compound	case	theory	remark	result
cyclo[CCHCH2CH2CHCHCH2CH](ads) + O(ads) → cyclo[CCH2CH2CHCCHCH2CH](ads) + OH(ads) on Pt(111)	-	rev-vdW-DF2	this method missed its lab check	activation barrier from the separately adsorbed reactants 1.29 eV
GaF3(01-12) at its fivefold site	reaction Ga(C2H5)* + F* + Zn(C2H5)2(g) → Ga(C2H5)2* + ZnF(C2H5)(g) at a top Ga atom (originally bonded to 5 F), 2.01 nm² cell	rev-vdW-DF2//r2SCAN+rVV10	not checked against measurements; a state may be metastable	reaction energy of the ligand's uptake 0.54 eV